DFT results

Formula, Space group, Case, Method, Remark, Result
2H-GaP, -, "tellurium incorporated on the gallium sublattice, 1 in 18", r2SCAN meta-GGA, "doubtful: the moment doesn't fit the electron count, so bands are partly filled on this k-mesh", total spin moment per cell 0.745 μ_B; largest atomic spin magnetic moment 0.142 μ_B
HfNbSn₂S₈, "P3m1, No. 156", -, r2SCAN-L, -, density of states within about 0.4 eV of the Fermi energy 0.199 states/eV per atom
Ba₃Sc₂NbO₉, "P3̄m1, No. 164", "neutral barium vacancy (site 1 of 2), 30-atom cell", r2SCAN+SOC, -, density of states within about 0.4 eV of the Fermi energy 0.695 states/eV per atom
LaOH, "F4̄3m, No. 216", "neutral lithium interstitial, 24-atom cell", PBEsol+D3, doubtful, total spin moment per cell 1 μ_B
InGaNAs(112̄0), "R3m, No. 160", 9.3 Å film, GGA-PBEsol, -, ionisation energy 4.64 eV
YCuO₃, "Pnma, No. 62", "neutral oxygen vacancy (next to 1 Cu), 40-atom cell, from the pure elements", SOGGA, doubtful: it includes the strain energy of another functional's geometry, E_form 1.64 eV
WCuAl(112̄0), "P3₁12, No. 151", 8.8 Å film, GGA-PBEsol, -, surface energy γ 2.22 J/m2
Sr₂Au₄Al₃Ge, "P4̄m2, No. 115", "arsenic incorporated on the germanium sublattice, 1 in 4", r2SCAN+SOC, doubtful: it includes the strain energy of another functional's geometry, substitution energy -0.02 eV
L21 MnCo₂Si, -, "palladium incorporated on the silicon sublattice, 1 in 8", PBEsol+DMFT, -, max. long-lived d moment (PM state) 3.367 μ_B; largest equal-time local magnetic moment of any d shell 3.557 μ_B
La2Zn2SiGe, C2/m, -, DFT-LDA, doubtful: it includes the strain energy of another functional's geometry, E_f -0.67 eV/atom
W₂TiMoS₈, "P3m1, No. 156", "neutral tungsten-on-titanium antisite, 48-atom cell", HSEsol, -, density of states within about 0.4 eV of the Fermi energy 0.120 states/eV per atom
Sc₂RuPd, "P4/mmm, No. 123", -, HSE06 hybrid DFT, -, density of states within about 0.4 eV of the Fermi energy 0.258 states/eV per atom
TaNbS₄, "I4₁md, No. 109", -, PET-OMAD-S (machine-learned potential), -, V/N 19.6 A^3/atom
WMoSSe₃, "Pmc2₁, No. 26", "2D slab, 3 layers", HSE12+SOC, -, computed direct band gap 1.461 eV
Mg2SSe, I-42d, "(110) surface, 8.2 Å film", PBEsol+D3, -, ionisation energy 6.15 eV
CsRbTeSe, P3m1, "Sb substituting for Te, 1 in 9", r2SCAN+rVV10, -, substitution energy 1.57 eV
Co₃Si(1 0 0), "I4/mmm, No. 139", 3.5 Å film, PBEsol+SOC, -, density of states within about 0.2 eV of the Fermi energy 1.665 states/eV per atom; largest atomic spin magnetic moment 1.722 μ_B; largest orbital moment magnitude on any atom 0.105 μ_B
Hg2Zn3S3Te2, Cm, -, Stillinger-Weber (force field), -, θD from the mean sound velocity 235.2 K
InAl3Sb4, R3m, "(11-20) surface, 8.8 Å film", N12, -, conduction band minimum below the vacuum level 3.67 eV
UHg₂(101̄0), "P6/mmm, No. 191", 17.6 Å film, SevenNet-l3i5 (machine-learned potential), -, surface energy γ 0.87 J/m2
Pd₃NiSi₄, "Pm, No. 6", "zinc incorporated on the silicon sublattice (site 2 of 4), 1 in 16", r2SCAN meta-GGA, -, density of states within about 0.4 eV of the Fermi energy 0.258 states/eV per atom
H3SBr, R3m, "neutral S vacancy, 35-atom cell, from the pure elements", MS2, doubtful: it includes the strain energy of another functional's geometry, E_form 1.23 eV
TaPt₂SSe₅, "Cm, No. 8", -, DFT-LDA, -, density of states within about 0.2 eV of the Fermi energy 0.428 states/eV per atom
6R-TaSe₂, -, -, optB88-vdW, -, density of states within about 0.4 eV of the Fermi energy 0.559 states/eV per atom